Computed values

r2SCAN+rVV10 run on CoFeSi (space group P-62m), neutral Fe vacancy (VFe), 27-atom supercell, elemental reference states (remark: doubtful: it includes the strain energy of another functional's geometry) finished: defect formation energy = 1.6 eV